With r2SCAN+rVV10, we obtain for the reaction Al-N + NH3 → Al-NH2 + H-N of one molecule with one Al-N bond in amorphous Al3O3N network (at one 1.91 Å bond picked as typical, with the attacked Al bonded to 1 O and 3 N, and the leaving N to 4 Al at angles of 87°, 113° and 114° to the bond, at the transition state) (remark: a learned potential made the glass; other bonds change too; the attacked bond doesn't fully break) a Bader charge on Al at the site of attack of 2.44 e, a Bader charge on the leaving N atom of -2.18 e, a net atomic charge of the molecule's N from Bader analysis of -1.56 e and a transferred-H Bader charge of 0.41 e.